Simulation summary

| Compound | Case | Theory | Remark | Result |
|---|---|---|---|---|
| ferroelectric orthorhombic phase of HfO2 with 50% Zr on cation sites, the dopants filling neighbouring cation layers perpendicular to [010] one after another | fully relaxed (zero stress), Hf16Zr16O64 supercell, single ferroelectric domain, Voigt axes 1 ∥ long lattice vector and 3 ∥ P counted from fluorite | DFT-HSE06 | not checked against measurements | piezoelectric tensor component e33 -1.35 C/m²; piezoelectric tensor component e31 -1.92 C/m²; piezoelectric tensor component e32 -1.59 C/m²; piezoelectric tensor component e15 -0.31 C/m²; piezoelectric tensor component e24 0.58 C/m² |
| polar orthorhombic Hf0.5Zr0.5O2 (space group 29) with cation-site Ba at 3.12% and compensating O vacancies on 1.56% of the O sublattice | coherently strained (111) film, +1% biaxial, disorder represented by one Zr16Hf15BaO63 quasirandom cell, single ferroelectric domain, 1-axis long, 3-axis parallel to the fluorite-referenced polarization | DFT-PBEsol | not checked against measurements | piezoelectric tensor component e33 -1.34 C/m²; piezoelectric tensor component e31 -1.80 C/m²; piezoelectric tensor component e32 -1.72 C/m²; piezoelectric tensor component e15 -0.33 C/m²; piezoelectric tensor component e24 0.63 C/m² |
| Ga-doped wurtzite AlN with Ga on 50% of cation sites | no applied stress, one SQS realization with cell contents Al24Ga24N48, uniformly poled (one domain) | DFT (LDA) | not checked against measurements | piezoelectric tensor component e33 1.15 C/m²; piezoelectric tensor component e31 -0.55 C/m²; piezoelectric tensor component e15 -0.36 C/m²; piezoelectric modulus e31,f of a laterally clamped film -0.85 C/m² |
| Lu-doped wurtzite Al0.75Sc0.25N with Lu on 2.08% of cation sites | no applied stress, one SQS realization with cell contents Al35Sc12LuN48, uniformly poled (one domain) | DFT-HSE06 | not checked against measurements | piezoelectric tensor component e33 2.25 C/m²; piezoelectric tensor component e31 -0.70 C/m²; piezoelectric tensor component e15 -0.27 C/m²; piezoelectric modulus e31,f of a laterally clamped film -1.90 C/m² |
| polar orthorhombic (Pca21) HfO2 with Ce on 3.12% of the cation sites | stress-free, one quasi-random Hf31CeO64 cell, single domain, axis 1 the long one and 3 along the polarization as counted from fluorite | r²SCAN+rVV10 | not checked against measurements | piezoelectric tensor component e33 -1.46 C/m²; piezoelectric tensor component e31 -1.55 C/m²; piezoelectric tensor component e32 -1.46 C/m²; piezoelectric tensor component e15 -0.22 C/m²; piezoelectric tensor component e24 0.64 C/m² |
| polar orthorhombic (Pca21) Hf0.5Zr0.5O2 with C on 12.5% of the cation sites | stress-free, one quasi-random Hf14Zr14C4O64 cell, single domain, axis 1 the long one and 3 along the polarization as counted from fluorite | DFT-PBEsol | not checked against measurements; functionals disagree widely | piezoelectric tensor component e33 -0.86 C/m² |
| polar orthorhombic (Pca21) Hf0.5Zr0.5O2 with Y on 12.5% of the cation sites, Ce on 6.25% of the cation sites and compensating vacancies on 3.12% of the O sites | stress-free, one quasi-random Hf13Zr13Y4Ce2O62 cell, single domain, axis 1 the long one and 3 along the polarization as counted from fluorite | r²SCAN+rVV10 | not checked against measurements; the polar phase is strongly distorted; a more distorted form of the stress-free polar phase is lower; functionals disagree widely | piezoelectric tensor component e33 -0.57 C/m² |
| wurtzite Al0.75Sc0.25N with La on 16.7% of the cation sites | (0001) film at -3% biaxial strain, one quasi-random Al28Sc12La8N48 cell, single domain | DFT-PBEsol | not checked against measurements | piezoelectric tensor component e33 1.25 C/m²; piezoelectric tensor component e31 -0.87 C/m²; piezoelectric tensor component e15 -0.91 C/m²; piezoelectric modulus e31,f of a laterally clamped film -1.43 C/m² |
| polar orthorhombic (Pca21) ZrO2 with La on 6.25% of the cation sites and F on 3.12% of the anion sites | stress-free, one quasi-random Zr30La2O62F2 cell, single domain, axis 1 the long one and 3 along the polarization as counted from fluorite | DFT-r2SCAN | not checked against measurements | piezoelectric tensor component e33 -1.51 C/m²; piezoelectric tensor component e31 -2.02 C/m²; piezoelectric tensor component e32 -1.67 C/m²; piezoelectric tensor component e15 -0.32 C/m²; piezoelectric tensor component e24 0.78 C/m² |
| polar orthorhombic HfO2 (space group 29) with cation-site Eu at 12.5% and compensating O vacancies on 3.12% of the O sublattice | cell and ions relaxed to zero stress, single Hf28Eu4O62 SQS cell, single-domain state, 1 along the long axis, 3 along P measured from the fluorite phase | DFT-PBEsol | not checked against measurements | piezoelectric tensor component e33 -0.75 C/m²; piezoelectric tensor component e31 -0.15 C/m²; piezoelectric tensor component e32 -1.03 C/m²; piezoelectric tensor component e15 0.24 C/m²; piezoelectric tensor component e24 0.69 C/m² |
| cerium-doped wurtzite Zn0.67Mg0.33O (4.17% of the cation sites) with 4.17% compensating cation vacancies | no applied stress, one SQS realization with cell contents Zn28Mg16Ce2O48, uniformly poled (one domain) | DFT-PBEsol | not checked against measurements | piezoelectric tensor component e33 1.30 C/m²; piezoelectric tensor component e31 -0.43 C/m²; piezoelectric tensor component e15 -0.38 C/m²; piezoelectric modulus e31,f of a laterally clamped film -1.28 C/m² |
| polar orthorhombic Hf0.5Zr0.5O2 (space group 29) with cation-site Ga at 12.5% and compensating O vacancies on 3.12% of the O sublattice | coherently strained (001) film, +2% biaxial, disorder represented by one Hf14Zr14Ga4O62 quasirandom cell, single ferroelectric domain, 1-axis long, 3-axis parallel to the fluorite-referenced polarization | r²SCAN+rVV10 | not checked against measurements; the polar phase is strongly distorted | piezoelectric tensor component e33 -1.87 C/m²; piezoelectric tensor component e31 -2.46 C/m²; piezoelectric tensor component e32 -1.80 C/m²; piezoelectric tensor component e15 -0.29 C/m²; piezoelectric tensor component e24 0.30 C/m² |
| polar o-HfO2 co-doped on the cation sublattice with Lu (12.5%) and Nb (12.5%) | cell and ions relaxed to zero stress, single Hf24Lu4Nb4O64 SQS cell, single-domain state, 1 along the long axis, 3 along P measured from the fluorite phase | DFT-r2SCAN | not checked against measurements | piezoelectric tensor component e33 -1.39 C/m²; piezoelectric tensor component e31 -2.32 C/m²; piezoelectric tensor component e32 -1.68 C/m²; piezoelectric tensor component e15 -0.38 C/m²; piezoelectric tensor component e24 0.73 C/m² |
| La-doped wurtzite Al0.67Sc0.33N with La on 8.33% of cation sites | (0001) film, equibiaxial strain -3%, one SQS realization (Al28Sc16La4N48), single polarization domain | DFT (LDA) | not checked against measurements | piezoelectric tensor component e33 1.98 C/m²; piezoelectric tensor component e31 -0.70 C/m²; piezoelectric tensor component e15 -0.76 C/m²; piezoelectric modulus e31,f of a laterally clamped film -1.70 C/m² |
| wurtzite GaN with La on 8.33% of the cation sites | (0001) film at 0% biaxial strain, one quasi-random Ga44La4N48 cell, single domain | DFT (LDA) | not checked against measurements | piezoelectric tensor component e33 0.99 C/m²; piezoelectric tensor component e31 -0.53 C/m²; piezoelectric tensor component e15 -0.40 C/m²; piezoelectric modulus e31,f of a laterally clamped film -0.84 C/m² |
| polar Pca2₁ phase of Hf0.25Zr0.75O2 with 6.25 cat.% Ce | cell and ions relaxed to zero stress, single Zr23Hf7Ce2O64 SQS cell, single-domain state, 1 along the long axis, 3 along P measured from the fluorite phase | DFT-HSE06 | not checked against measurements | piezoelectric tensor component e33 -1.45 C/m²; piezoelectric tensor component e31 -1.96 C/m²; piezoelectric tensor component e32 -1.74 C/m²; piezoelectric tensor component e15 -0.29 C/m²; piezoelectric tensor component e24 0.61 C/m² |